orthorhombic Pca2₁ ZrO2, (101) film, equibiaxial strain -3% (tensile positive); DFT (r2SCAN) (remark: not checked against measurements); orientationally averaged static dielectric constant, clamped cell 24.5; εzz^S (static, z along the film normal) 26.6; ⟨ε∞⟩ 5.05; static relative permittivity εr along the long axis a at constant strain 21.2; ε22(0), electronic plus ionic, at fixed strain 23.9; ε33^S (static, polar axis c) 28.4
Mn on the Co site at the Σ11 (113)[1-10] symmetric tilt grain boundary of fluorite-structured CoSi2, areal solute density 1.07 atoms/nm²; r2SCAN + Landauer transport (remark: this method missed its lab check on pure metals' clean boundaries; the functionals differ widely on the added resistance; what a magnetic solute adds depends strongly on the functional; the functionals differ on the solute's moment; may not be converged); additional specific resistance due to the solute -0.14 fΩ m²; resistance-area product 1.84 fΩ m²; electron reflection coefficient R (mean) 59.6 %; G/A (Landauer) 0.3237 ×10¹⁵ S/m²
rhombohedral germanium(II) telluride, substitutional Mg on the Ge site, at the chemical-potential limit giving the lowest formation energy, Δμ(Mg) = -1.98 eV, Δμ(Ge) = 0 eV (elemental references); r2SCAN+rVV10 with HSE06 band edges (remark: the defect may not keep this charge in a larger cell; not checked against measurements); formation energy at the VBM for charge state -2 2.30 eV
Al3Sc (scandium trialuminide) [Pm-3m], substitutional Co on the Al site, rich limits from the elemental reference phases or the onset of spontaneous vacancy formation, neglecting secondary compound phases; DFT (r2SCAN) (remark: not checked against measurements); solution energy of Co under Al-rich conditions, relative to bulk Co 0.31 eV; solution energy of Co under Sc-rich conditions, relative to bulk Co -0.34 eV
amorphous-phase InGaZnO4, O atom (neighbours Ga at 1.83 Å (which has 4 O), Ga at 1.92 Å (4 O), In at 2.28 Å (4 O); 2.8 Å from the defect) at an O vacancy (charge 0; the missing O was bonded to 2 In and 2 Ga; nearest metals In at 1.6 Å, Ga at 2.0 Å, Ga at 2.4 Å, In at 2.6 Å and Zn at 2.9 Å); DFT (r2SCAN) (remark: such values missed their lab check; a learned potential made the glass); C_Q (e²qQ/h) of ¹⁷O 4.64 MHz; electric field gradient asymmetry parameter 0.58
gaseous AlF2Cl, name: chlorodifluoroaluminium; r2SCAN-D4//ωB97X-D3(BJ) (remark: not checked against measurements); EA_v 0.23 eV; adiabatic electron affinity EA_ad 1.22 eV; vertical detachment energy of the anion 2.42 eV
adsorbed CH3CHCH2 on Co/Si-terminated CoSi(100); rev-vdW-DF2; minimum bond length from adsorbed-species carbon to surface cobalt 2.06 angstrom; max. C-H bond length (adsorbate) 1.10 angstrom; longest intra-adsorbate C-C bond length 1.51 angstrom
gas-phase reaction ReO3(OMe) → ReO3 + OMe; PBE0-D3(BJ); initial-state Re-O bond length for the ligand that is lost 1.838 angstrom; total Wiberg-Mayer bond order to the dissociating ligand 0.84; relaxed bond force constant k_relaxed for the bond that dissociates 482 N/m; Bader charge of the leaving ligand in the reactant -0.44 e; non-ZPE-corrected dissociation energy to fragments in their unrelaxed geometries 425 kJ mol⁻¹
otherwise H-terminated Si0.75Ge0.25(001)-(2×1), coherently strained to Si (−1.0% strain), reaction Si2H6(g) → SiH3* + SiH3* (dissociative adsorption) at the two atoms of one dimer (bare Ge and bare Ge), surface cell area 2.36 nm²; r2SCAN+rVV10 (remark: one random arrangement of the alloy); ΔZPE‡ (transition state minus adsorbed state) 0.02 eV; difference in zero-point energy between the transition state and the separated reactants 0.04 eV; zero-point vibrational contribution to ΔE_ads in the pre-reaction state 0.02 eV; zero-point energy correction to the reaction energy from the separated reactants to the product 0.04 eV
cubic yttrium(III) oxide, H in an interstitial position next to H in an interstitial position, net charge 0 e; DFT (r2SCAN) (remark: such values missed their lab check); initial-state O 1s BE shift vs. pristine bulk (one atom, 1.3 Å from defect center) -0.10 eV; oxygen 1s initial-state core-level shift (CLS) in binding energy with respect to the pristine crystal, for the one atom with the lower value among 2 inequivalent types 2.4 Å from the center of the defect -0.10 eV; initial-state O 1s core-level shift (CLS, binding-energy scale) from pristine bulk for one atom in the shell 2.4 Å from the defect center, higher in value of the shell's 2 site classes 1.75 eV; initial-state O 1s BE shift vs. pristine bulk (one atom, 3.1 Å from defect center) -0.13 eV; initial-state O 1s BE shift vs. pristine bulk (one atom, 3.6 Å from defect center) 0.26 eV; initial-state O 1s BE shift vs. pristine bulk (one atom, 4.0 Å from defect center) -0.14 eV
H-covered Si(110), reaction SiCl4(g) + H* → SiCl3* + HCl(g) (exchange with a surface group; the two bonds swap partners) at a surface Si atom, 1.25 nm² cell; ωB97M-V//r2SCAN+rVV10 (remark: not checked against measurements); barrier height referenced to the adsorbed state 3.07 eV; ETS − E(separated reactants) 2.71 eV; energy barrier of the reverse surface reaction, from adsorbed products 2.21 eV; effective energy barrier including the desorption step (largest climb from any state to any later state) 3.07 eV
single Ru adatom on the W_0.75Sn_0.25 top layer of W(110); r2SCAN+rVV10 (remark: this method missed its lab check on metal adatoms; the added element's arrangement is assumed); Ead, free-atom reference (negative for exothermic adsorption) -5.681 eV